Calculated properties

According to HSE06 ΔSCF on HSE06+D3(BJ) geometries, an O atom (bonded to 2 Hf at 1.92 to 1.98 Å with an angle of 116°; 2.4 Å from the defect's centre; 1.2 Å into the amorphous HfO2 from the interface) at an O vacancy (charge +1; spin moment 1 μB; 3.2 Å into the amorphous HfO2 from the interface) in a stack of amorphous HfO₂/monolayer WS₂ stack (remark: atoms' shifts narrowly missed their lab check; one small model of the interface; the mean of any spin-split line) has a XPS binding-energy shift of O 1s from the same atom's defect-free value of 0.59 eV. At the ωB97M-V/SMD//B3LYP-D4 with no outer waters and a literature proton hydration energy level, the aqueous equilibrium [Nb(SO4)(OH)3(H2O)2] + HSO4⁻ + H⁺ ⇌ [NbO(HSO4)(SO4)(H2O)3] + H2O (ligand, in any protonation state: sulfate) (remark: not checked against measurements, and ωB97M-V/SMD's mean absolute error on binding constants is 9.3 log units) shows a decadic logarithm of K_eq at 25 °C of -3.7 and a standard reaction free energy ΔG° at 25 °C of 21.3 kJ/mol. At the CCSD(T)//ωB97X-D3(BJ) level, the gas-phase dissociative ionization e⁻ + InMe2(OAc) → InMe(OAc)⁺ + CH3 + 2 e⁻ (remark: not checked against measurements) shows a thermodynamic threshold (T = 0 K) of 9.30 eV. At the r²SCAN+rVV10 level, a surface O atom (bonded to 2 Sn, and to In of the adsorbate; 0.7 Å below the adsorbate-free surface's top heavy atom; one of 2 alike) beside the adsorbed product of the step O-H* + O-InMe2* → (O)2InMe* + CH4 (earlier: InMe3 binds at O-H and loses Me as CH4) on hydroxylated SnO₂(110) surface of rutile carrying 4.7 terminal plus 4.7 bridging OH per nm² (at a coverage of 0.78/nm²) (remark: the product may have lower forms) shows a bonded O–Sn distance of 2.05 Å and a d(O–In_ads) of 2.28 Å. According to r²SCAN with semicore states, an O atom (bonded to 1 In and 3 Zn at 1.90 to 2.35 Å) in amorphous In-Zn-O with In:Zn = 1:2 (non-defective cell, melt-quench realization 5) (remark: such values missed their lab check; a learned potential made the glass) has a ¹⁷O quadrupole coupling constant (C_Q) of -1.25 MHz. At the r2SCAN level, α-Ga₂O₃ (R-3c) with a 6.25% Ti fraction on the Ga sublattice (2.6×10²¹ cm⁻³) (neutral dopants repeated periodically, r2SCAN lattice constants of the undoped host, site symmetry 1, SOC neglected) (remark: not checked against measurements; another form is close in energy, and other methods may prefer it) shows a ⟨E⟩ − E_VBM of the lowest majority-spin Ti d conduction-band level of 3.84 eV, a lowest majority-spin conduction-band Ti d level, bottom relative to E_VBM of 3.83 eV, an upper edge of the lowest majority-spin Ti d band in the conduction band, above the VBM of 3.86 eV, a degree of filling of the lowest majority-spin titanium d impurity level in the conduction band of 100 % and a localisation on the Ti atom of the lowest majority-spin Ti d band in the conduction band of 87 %. According to PBE0-D3(BJ)//ωB97X-D3(BJ), Nb(CH₃)₃Cl₂ + HI → Nb(CH₃)₂Cl₂I + CH₄ (gas-phase protonolysis) (remark: the same calculation in ωB97M-V missed its lab check on transition metals' reaction enthalpies) has a heat of reaction ΔH at 298 K of -143.9 kJ/mol. According to RPBE, Al₂Cu [No. 140] (C16 crystal, stretched in the [110] direction, cell otherwise free to relax) has a true stress at 1% elongation of 1.44 GPa and a true stress at 2.5% elongation of 3.46 GPa. According to HSE06, aluminum at the gallium position neighboring manganese at the gallium position (AlGa–MnGa) in wurtzite GaN [No. 186] (charge 0, spin 2, about Cs symmetry, nucleus: Ga with 4 N at 1.94 to 1.98 Å, 3.16 Å from the atom with the most spin) has an e²qQ/h for ⁶⁹Ga of 7.55 MHz, an asymmetry parameter η of 0.66, a spin density integrated over the atom's Voronoi cell of 0.003 electrons, a s contribution to the site's PAW-sphere spin magnetisation of 0.002 electrons, a net p-electron spin within the atom's projector augmented-wave sphere of 0.002 electrons and a N_d↑ − N_d↓ in the atom's PAW sphere of -0.001 electrons. According to harmonic transition-state theory on r²SCAN+rVV10//rev-vdW-DF2, the surface reaction HCHO(ads) → CH₂(ads) + O(ads) on Cp-covered Ir(111) (1.9 Cp nm⁻²) (1.61 nm² surface supercell) (remark: the same calculation in rev-vdW-DF2 missed its lab check on clean surfaces' barriers; an adsorbed state may be short-lived; the layer has a lower arrangement that the search missed) has a log10 k_b (s⁻¹ per site, unit coverages) at 300 °C of 1.9. According to harmonic transition-state theory on r²SCAN+rVV10//rev-vdW-DF2, the reaction Rh(cod)(Cp)* + O* → Rh(cod)* + cyclo[CH(O)CHCHCHCH]* on Rh(211) (cod: 1,5-cyclooctadiene) (remark: the same calculation in rev-vdW-DF2 missed its lab check on barriers; an adsorbate's ring lies on the surface, and has nearly left its metal; only an estimate, as no saddle converged; the slab's lower magnetic state isn't used) has a log10 of the forward reaction rate per site in s⁻¹ at unit coverages and 200 °C of -0.7, a log10 of the forward reaction rate per site in s⁻¹ at unit coverages and 300 °C of 1.6 and a log10 of the forward reaction rate per site in s⁻¹ at unit coverages and 400 °C of 3.2. At the r2SCAN level, beryllium at the aluminum position neighboring calcium at the aluminum position (BeAl–CaAl) in wurtzite AlN (ground-state configuration in each charge state) (remark: not checked against measurements) shows a relaxation volume in charge state 0 of 6.1 Å^3, a formation energy sensitivity to equibiaxial tensile strain in the (001) plane for the defect with charge 0, ∂E_form/∂ε of -98 meV/%, a strain derivative of the defect formation energy for uniaxial stress along [100] (tensile strain positive), charge state 0, minimum over defect orientations of -109 meV/% and a strain derivative of the defect formation energy for uniaxial stress along [100] (tensile strain positive), charge state 0, maximum over defect orientations of 61 meV/%.